{"compound": "c-Si", "system": "C–S complex (C_Si–S_Si), charge +1, spin 1/2, about C3v symmetry, nucleus: Si with 4 Si at 2.35 to 2.37 Å, 3.37 Å from the atom with the most spin, mean of 3 alike", "method": "DD-PBE0 on HSE06 geometries", "remark": "sensitive to the k-mesh", "net spin within the atom's Voronoi cell [electrons]": 0.043}
{"compound": "splitting of adsorbed N₂ into 2 adsorbed nitrogen atoms on the ruthenium (0001) surface carrying 5.9 NH species per square nanometer", "system": "1.02 nm² cell", "method": "RPBE//rev-vdW-DF2", "remark": "the barrier may be too high, as the path starts above the reactants' lowest state", "activation energy (Ea) relative to the adsorbed reactant state [eV]": 2.24, "reverse Ea relative to isolated adsorbed products [eV]": 2.66, "apparent activation barrier, referenced to the gas-phase reactant [eV]": 1.97, "coverage-induced shift of the transition-state energy from its clean-surface value, both relative to the gas phase [eV]": 0.45}
{"compound": "amorphous phase of In-Ga-Zn-O with 2:1:1 cation stoichiometry", "system": "O atom (bonded to 2 In and 2 Zn; 3.61 Å from the defect) at interstitial H (charge -1; as H on metal; nearest metals Zn at 1.7 Å, In at 1.9 Å, In at 2.6 Å, Zn at 2.7 Å and In at 3.0 Å)", "method": "DFT-r2SCAN", "remark": "not checked against measurements; a learned potential made the glass; usually not the lowest form at this charge; without the cell's charged background, about 0.2 eV higher per unit of positive charge; with the core hole its sign may differ", "initial-state O 1s binding energy relative to the average for oxygen in the defect-free film [eV]": -0.20, "initial-state O 1s core-level binding energy shift relative to the same atom in the defect-free structure [eV]": -0.08}
{"compound": "S at the Σ11 (113)[1-10] symmetric tilt grain boundary in fcc Rh", "system": "one solute atom per 0.84 nm²", "method": "RPBE", "remark": "only its sign in r2SCAN was checked against measurements", "Rice-Wang change in work of separation per solute atom, solute at its most stable site on either fracture surface (negative if embrittling) [eV]": -2.79}
{"compound": "amorphous In2O3", "system": "In atom (bonded to 5 O; 2.67 Å from the defect) at interstitial H (charge -1; as a hydroxyl; nearest metals In at 2.7 Å, In at 2.7 Å, In at 2.8 Å, In at 3.0 Å and In at 3.1 Å)", "method": "DFT-r2SCAN", "remark": "such values missed their lab check, which had only other elements; a learned potential made the glass; it may ionize in a larger cell; metals trap two of the electrons, and in HSE06 such forms are almost never as stable as charge +1", "¹¹⁵In quadrupolar coupling constant C_Q [MHz]": 232, "quadrupolar asymmetry parameter ηQ": 0.43}
{"compound": "gas-phase reaction NFCl2 → NFCl + Cl", "method": "r²SCAN-D4//PBE0-D3(BJ)", "remark": "not checked against measurements", "enthalpy of bond dissociation at 298 K [kJ/mol]": 140.0}
{"compound": "SiC", "space_group": "F4̄3m, cubic", "system": "recoil event initiated on the carbon sublattice, bonded to 4 Si, 184-atom cell at 0 K, kicked along [1 0.08 0.09], 55° from pointing at a bonded neighbour, on a line that passes 0.5 Å from the C atom 4.3 Å ahead, one trajectory after a recoil of 22.6 eV", "method": "DFT-r2SCAN", "remark": "not checked against measurements", "excess potential energy ΔE_pot over the pristine lattice at the trajectory's highest-energy snapshot [eV]": 18.70}
{"compound": "amorphous phase of Si₄O₅N₂", "system": "one He atom, at one cell's lowest site, centred 2.82 Å from the nearest atom of the undisturbed glass, closest contact He to O 2.83 Å", "method": "r²SCAN on r²SCAN+rVV10 geometries", "remark": "not checked against measurements; a learned potential made the glass", "E(host + dissolved gas) − E(host) − E(free gas) [eV]": 0.01}
{"compound": "gaseous Ru(dmbd)(CO)3", "system": "name: tricarbonyl(2,3-dimethylbutadiene)ruthenium", "method": "ωB97M-V//ωB97X-D3(BJ)", "E(cation, optimized) − E(cation, neutral geometry) [eV]": -0.74}
{"compound": "aqueous In(OH)₂(H₂O)-AsH₂ + HCl reaction (In–As cleavage, InAs cluster model)", "system": "3 further explicit waters, etchant at 1 mol/L, its parts already together, a path on which the metal first binds the new group", "method": "ωB97M-V/SMD//B3LYP-D4", "remark": "this method missed its lab check; includes the metal's uptake of water; the metal may hold too few waters", "ΔGPC relative to isolated reactants (T = 25 °C) [kJ/mol]": -17.1}
{"compound": "aqueous Ge(OH)₃-Cl + H2O reaction (Ge-Cl cleavage)", "system": "3 further explicit waters, in pure water, associative path", "method": "r²SCAN-D4/SMD//B3LYP-D4", "remark": "this method missed its lab check", "ΔG of the reactant complex vs. separated reactants (25 °C) [kJ/mol]": 6.2, "ΔG‡(TS1) vs. separated reactants (Ge–O formation, 25 °C) [kJ/mol]": 19.6, "Gibbs energy change from the separated reactants to the first intermediate (adduct) at 25 °C [kJ/mol]": -0.5, "ΔG(separated reactants → adduct Int2) at 25 °C [kJ/mol]": 9.5, "Gibbs free energy change from the isolated reactants to transition state 3 (germanium–chlorine bond scission) at 25 °C [kJ/mol]": 17.3, "ΔGPC relative to isolated reactants (T = 25 °C) [kJ/mol]": 0.9}
{"compound": "TiN(001)/a-HfO₂/TiN(001) stack with 5.2 extra O atoms per nm²", "system": "O atom (bonded to 1 Ti at 1.90 Å and 2 Hf at 1.98 to 2.38 Å; 3.0 Å from the defect's centre; 2.3 Å into the amorphous HfO2 from the electrode's outer plane) at interstitial Cl (2.3 Å into the amorphous HfO2 from the electrode's outer plane) in a stack", "method": "LAK ΔSCF on r²SCAN geometries", "remark": "atoms' shifts narrowly missed their lab check; one small model of the interface; the stack has a lower, rebuilt form; includes a wider rearrangement of the stack", "O 1s binding energy shift with respect to the same atom without the defect [eV]": -0.52}
{"compound": "amorphous InGaZnO₄ capped with amorphous HfO₂", "system": "Zn atom (bonded to 4 O at 1.85 to 2.10 Å; 2.1 Å from the defect's centre; 1.4 Å into the amorphous HfO2 from the interface) at an O vacancy with added 2 F (charge 0; 0.8 Å into the amorphous HfO2 from the interface) in a stack", "method": "r²SCAN ΔSCF on HSE06 geometries", "remark": "atoms' shifts narrowly missed their lab check; one small model of the interface; includes a wider rearrangement of the stack; atoms move off their sites", "Zn 2p binding energy shift with respect to the same atom without the defect [eV]": 0.05}
{"compound": "rutile GeO₂", "system": "Ge-site P, charge +1, no free-carrier scattering, 1e20 defects/cm³, averaged over directions", "method": "HSE06 (partly with r²SCAN force constants) + T-matrix and Boltzmann transport", "remark": "the same calculation in r2SCAN missed its lab check on dopants that give free carriers; the defect's scattering is probably a little low", "LTC at 300 K with a 20 nm boundary MFP [W m⁻¹ K⁻¹]": 13.7, "LTC at 300 K with a 100 nm boundary MFP [W m⁻¹ K⁻¹]": 24.1, "LTC at 300 K with a 1000 nm boundary MFP [W m⁻¹ K⁻¹]": 37.0}
{"compound": "HfF4 adsorbed on W(110), with half a layer of O in threefold hollows (2×1)", "system": "coverage 0.88 per nm², intact", "method": "vdW-DF2", "remark": "not checked against measurements", "ΔE_ads (negative means binding) [eV]": -1.22}
{"compound": "gas-phase reaction AuMe(PF3) → AuMe + PF3", "method": "a collision-limit estimate on r²SCAN-D4//PBE0-D3(BJ)", "remark": "not checked against measurements", "log10 of the upper limit to the high-pressure-limit rate constant (s⁻¹) at 200 °C": 0.7, "log10 of the upper limit to the high-pressure-limit rate constant (s⁻¹) at 300 °C": 3.7, "log10 of the upper limit to the high-pressure-limit rate constant (s⁻¹) at 400 °C": 5.8}
{"compound": "the reaction TiNCl3* → TiCl3* + N* on N/Ti-terminated TiN(100)", "method": "optB88-vdW//rev-vdW-DF2", "remark": "the same calculation in rev-vdW-DF2 missed its lab check", "activation energy (Ea) relative to the adsorbed reactant state [eV]": 2.60}
{"compound": "zincblende InP", "space_group": "F4̄3m, cubic", "system": "P-site Cl, charge +2, atom: In with 3 P at 2.51 Å and 1 Cl at 2.87 Å, 2.9 Å from the defect", "method": "DFT-r2SCAN", "ground-state q_Bader(In) [e]": 0.86, "Bader charge difference Δq of In (defective minus pristine crystal) [e]": 0.04}
{"compound": "amorphous phase of Ga₂O₃", "system": "one H2 molecule, at one cell's bottleneck, in a ring of 5 Ga and 5 O atoms, centred 1.83 Å from the nearest atom of the undisturbed glass, closest contact H to O 1.72 Å, at the transition state", "method": "r²SCAN+rVV10", "remark": "a learned potential made the glass; bonds of the glass change; for the intact gas, which may also react with the glass", "total Bader charge of the molecule [e]": -0.02, "molecular bond distance d_mol [Å]": 0.758, "displacement of the most displaced atom of the amorphous host [Å]": 0.47, "strain energy of the glass network [eV]": 0.44}
{"compound": "SiHI₂ adsorbed on Ru/Si-terminated CsCl-type RuSi(110)", "method": "rev-vdW-DF2", "shortest interfacial I–Ru bond, adsorbate I to surface Ru [Å]": 2.82, "shortest interfacial Si–Ru bond, adsorbate Si to surface Ru [Å]": 2.32, "r_max(I–Si), adsorbate-internal bonds [Å]": 2.71, "d_Si–H of the adsorbed species [Å]": 1.50}
{"compound": "SiO₂(101) (α-cristobalite, 4.9 F/nm²)", "system": "etch step (*O)2SiF2 + HF(g) → (*O)SiF3 + *OH (HF breaking the Si-O back bond; once the site has reacted with 1 HF), 1.63 nm² cell", "method": "HSE06-D3(BJ)//r²SCAN+rVV10 with a CCSD(T) cluster correction", "remark": "not checked against measurements", "initial-state adsorption energy Ead (negative for binding) [eV]": -0.15, "energy of the product state with respect to the non-interacting reactants [eV]": -0.13}
{"compound": "gas-phase reaction BiMe2(OSiMe3) → BiMe2 + OSiMe3", "method": "PBE0-D3(BJ)", "d(Bi-O) to the leaving ligand in the reactant [Å]": 2.076, "cumulative Wiberg-Mayer bond order of the leaving ligand to the remaining fragment": 0.70, "relaxed force constant of the dissociating bond [N/m]": 254, "q_Bader(LG), reactant (LG = leaving group) [e]": -0.64, "bond snapping energy (electronic, unrelaxed fragments) [kJ/mol]": 333}
{"compound": "reaction Ni(Me-amd)2* + H* → Ni(Me-amd)* + HMe-amd* on Ni/Si-terminated NiSi(111)", "system": "HMe-amd: N,N'-dimethylacetamidine, Me-amd: N,N'-dimethylacetamidinate", "method": "RPBE//rev-vdW-DF2", "remark": "this method puts whole depositions too far uphill", "reaction energy at infinite separation of the adsorbed species [eV]": -1.16}
{"compound": "Sb on Ge's site in free-standing monolayer GeSe (puckered)", "method": "dielectric-dependent range-separated hybrid r²SCAN", "remark": "the defect holds the carrier little better than the perfect sheet does; the same atoms are lower as another defect; an unsure charge correction; such values missed their lab check", "ε(-/2-) − Ev [eV]": 2.60, "Ec − ε(-/2-) [eV]": 0.06, "(-1/-2) charge transition level relative to the vacuum level [eV]": -2.92}